compound, space group, theory, result
Ge2NpPt2, No. 69, DFT (r2SCAN), maximum magnetic moment on an individual atom 3.72 Bohr magnetons; magnetization 0.00 T; abs((N_↑ − N_↓)/(N_↑ + N_↓)) at EF 0.0 %; energy by which FM order is favored over the best competing order -64 meV per magnetic atom
cubic double perovskite MnMoO6Sr2, No. 225, r2SCAN+U, computed direct gap Eg^dir 1.00 eV